Calculated properties

## TiTaWAl (P4mm), (110) surface, 11.5 Å film
r²SCAN results
near-Fermi-level density of states (DOS, window half-width ≈ 0.2 eV): 0.698 states/eV per atom